Simulation summary

Task: estimate the ωB97M-V//ωB97X-D3(BJ) result for gaseous InOCl (name: chlorooxoindium).
Answer: In 5s share of the extra electron's orbital in the relaxed anion 48 %, In 5p share of the extra electron's orbital in the relaxed anion 17 %, Cl 3p share of the extra electron's orbital in the relaxed anion 16 %, O 2p share of the extra electron's orbital in the relaxed anion 11 %, share of the extra electron's orbital in the relaxed anion that lies outside the free atoms' occupied shells 6 % and root-mean-square radius of the extra electron's orbital in the relaxed anion 2.0 Å